Calculations on ZnV₂Nb₃ [Cmmm, no. 65] with LDA (remark: doubtful: it includes the strain energy of another functional's geometry) yield an energy relative to the composition-weighted average of V₅Zn and Nb₅Zn in their Cmmm forms of 42.71 meV/atom.